1. rhombohedral AlSiCN (space group R3m, No. 160), temperature: 300, grain: 20: Boltzmann equation in the hybrid HSE06 mean lattice thermal conductivity at 300 K by the Boltzmann equation in HSE06 264.20 W/(m K), lattice thermal conductivity in its worst direction at 300 K by the Boltzmann equation in HSE06 227.42 W/(m K), ratio of the best direction's lattice thermal conductivity to the worst's at 300 K by the Boltzmann equation in HSE06 1.24, mean width of the phonons, as a share of their frequency, at 300 K by the Boltzmann equation in HSE06 0.16 %, share of the lattice thermal conductivity that is tunnelling between modes at 300 K by the Boltzmann equation in HSE06 0.22 %, mean lattice thermal conductivity in HSE06 at 300 K in grains of 20 nm 32.4 W/(m K)
2. Cs2ZnSnS4 (space group C2/c), temperature: 300: Boltzmann equation in the hybrid HSE06 mean lattice thermal conductivity at 300 K by the Boltzmann equation in HSE06 0.50 W/(m K), lattice thermal conductivity in its worst direction at 300 K by the Boltzmann equation in HSE06 0.32 W/(m K), ratio of the best direction's lattice thermal conductivity to the worst's at 300 K by the Boltzmann equation in HSE06 1.86, mean width of the phonons, as a share of their frequency, at 300 K by the Boltzmann equation in HSE06 4.82 %, share of the lattice thermal conductivity that is tunnelling between modes at 300 K by the Boltzmann equation in HSE06 26.90 %
3. alpha-MnTe (space group P63/mmc), temperature: 300: Boltzmann equation in the hybrid HSE06 (remark: without scattering by spins) mean lattice thermal conductivity at 300 K by the Boltzmann equation in HSE06 1.90 W/(m K), lattice thermal conductivity in its worst direction at 300 K by the Boltzmann equation in HSE06 1.58 W/(m K), ratio of the best direction's lattice thermal conductivity to the worst's at 300 K by the Boltzmann equation in HSE06 1.61; vs measured: thermal conductivity 0.013 W/(cm K), or 1.3 W/(m K) (298 K, stoichiometric)
4. orthorhombic Rb₂Pd₃Te₄ (space group Fmmm, No. 69), temperature: 300: Boltzmann equation in the hybrid HSE06 mean lattice thermal conductivity at 300 K by the Boltzmann equation in HSE06 0.44 W/(m K), lattice thermal conductivity in its worst direction at 300 K by the Boltzmann equation in HSE06 0.18 W/(m K), ratio of the best direction's lattice thermal conductivity to the worst's at 300 K by the Boltzmann equation in HSE06 3.33, mean width of the phonons, as a share of their frequency, at 300 K by the Boltzmann equation in HSE06 4.20 %, share of the lattice thermal conductivity that is tunnelling between modes at 300 K by the Boltzmann equation in HSE06 15.00 %